Computed values

amorphous InGaZnO4 (cooled at 3 K/ps), Zn atom (bonded to 5 O; to 4 O without the defect; 2.82 Å from the defect) at interstitial H (charge +1; as a hydroxyl; nearest metals Ga at 2.5 Å, Zn at 2.7 Å, Zn at 2.7 Å, In at 2.8 Å and Zn at 2.8 Å)
functional: HSE06 on r2SCAN geometries
remark: such values missed their lab check; a learned potential made the glass
zinc-67 quadrupolar coupling C_Q: 33.0 MHz